Simulation summary

Compound, Space group, System, Theory, Result
K3TaSeTe3, R3m, "+2.4% uniaxial strain along [1-100], other dimensions held", PBEsol, wavenumber of the lowest-lying optical phonon at the Brillouin zone centre (negative if imaginary) 42.95 cm⁻¹
AlGa2InAs4, #25, (100) plane strained biaxially by +2.4%, LDA, wavenumber of the lowest-lying optical phonon at the Brillouin zone centre (negative if imaginary) 53.16 cm⁻¹
SnPdBaSi2, #107, "+4.5% shear, axes [001] and [110]", r²SCAN, wavenumber of the lowest-lying optical phonon at the Brillouin zone centre (negative if imaginary) 85.84 cm⁻¹
Cu2ZnGeTe3S, Cm, -, r²SCAN, wavenumber of the lowest-lying optical phonon at the Brillouin zone centre (negative if imaginary) 59.29 cm⁻¹
Zr2YN3, #139, (001) plane strained biaxially by +0.5%, HSE06, wavenumber of the lowest-lying optical phonon at the Brillouin zone centre (negative if imaginary) 179.7 cm⁻¹
CaSr3O4, #221, +1% [001] uniaxial strain, PBEsol, wavenumber of the lowest-lying optical phonon at the Brillouin zone centre (negative if imaginary) -48.91 cm⁻¹
PtBa3N, #221, -, vdW-DF2, wavenumber of the lowest-lying optical phonon at the Brillouin zone centre (negative if imaginary) -104.6 cm⁻¹
SnMg3SrN4, #8, +2.25% biaxial (001) strain at constant perpendicular cell length, SevenNet-0 (machine-learned potential), wavenumber of the lowest-lying optical phonon at the Brillouin zone centre (negative if imaginary) 49.48 cm⁻¹
YB2, I4/mmm, -, PET-OMAD-S (machine-learned potential), wavenumber of the lowest-lying optical phonon at the Brillouin zone centre (negative if imaginary) 192.1 cm⁻¹
CuK2RbCsAs2, #160, -, MACE-MPA-0 (machine-learned potential), wavenumber of the lowest-lying optical phonon at the Brillouin zone centre (negative if imaginary) 26.97 cm⁻¹
Ba2As, #139, +3% biaxial (100) strain at constant perpendicular cell length, HSE03, wavenumber of the lowest-lying optical phonon at the Brillouin zone centre (negative if imaginary) -44.68 cm⁻¹
Al2GaPSb2, #156, (0001) plane strained biaxially by +2.4%, PBEsol, wavenumber of the lowest-lying optical phonon at the Brillouin zone centre (negative if imaginary) 44.83 cm⁻¹; average lattice thermal conductivity at 300 K 13.12 W/mK; lattice thermal conductivity perpendicular to the c axis at 300 K 13.15 W/mK; lattice thermal conductivity in the c direction at 300 K 13.05 W/mK; average lattice thermal conductivity of the isotopically pure crystal at 300 K 13.32 W/mK